HSE06 hybrid DFT predicts that the cesium yttrium fluoride Cs3YF6 (#206) has a calculated minimum vertical gap between the valence and conduction bands of 7.18 eV. r2SCAN+rVV10 gives the nickel tin selenide Ni2SnSe2 (#139) a net magnetic moment μ of 0.22 μB/atom. r2SCAN+rVV10 predicts that MgHfN2 (I41/amd) has a mass density of 8.65 g/cm^3, an energy above the convex hull of competing phases of -158 meV per atom and an E_coh per atom of 6.27 eV per atom. r2SCAN meta-GGA gives the (10-11) surface of Hf2SiC (#194) a γ_surf of 2.09 J/m2. r2SCAN+rVV10 gives CsLa2Te3 (P63/mmc) a net magnetic moment μ of 0.00 μB/atom. r2SCAN meta-GGA gives ordered Mg0.125Zn0.875O (#8) a cell volume per atom of 11.8 Å3/atom. r2SCAN meta-GGA predicts that the barium hafnium niobium nitride Ba5Hf4NbN10 (#85) has a surface energy of the most stable facet and termination of 0.45 J/m2. RPBE predicts that the (114) surface of VNi12CuZn2 intermetallic (#123) has a DFT (RPBE) adsorption energy for N* of -0.58 eV. r2SCAN meta-GGA predicts that SnCs2TeSe2 (#12) has a net magnetic moment μ of 0.00 μB/atom. DFT (PBEsol) predicts that Rh2In3 intermetallic (#164) has a bulk elastic modulus of 132 GPa. a learned potential, on slabs that it relaxed and DFT didn't predicts that the barium iridium oxide Ba3Ir2O9 (#167) has a weighted surface energy ⟨γ⟩ from the Wulff construction (slabs optimised with an ML potential, not with DFT) of 0.66 J/m2, an area fraction of the dominant facet family in the Wulff shape (MLIP-relaxed slabs, no DFT relaxation) of 62 %, an equilibrium crystal shape (ECS) flatness (slabs relaxed by ML potential, not DFT) of 1.28, an equilibrium crystal shape (ECS) elongation from MLFF-relaxed slabs without DFT relaxation of 1 and a Wulff shape sphericity (MLIP-relaxed slabs, no DFT relaxation) of 0.90. DD-RSH-CAM with spin-orbit coupling gives β-Y2Si2O7 (#12) a calculated DD-RSH-CAM minimum direct gap minus fundamental gap of 0.00 eV.